DFT results

[PBEsol] trigonal In3P2As (11-20) (space group P3m1, trigonal), 6.3 Å film: ionization energy = 5.11 eV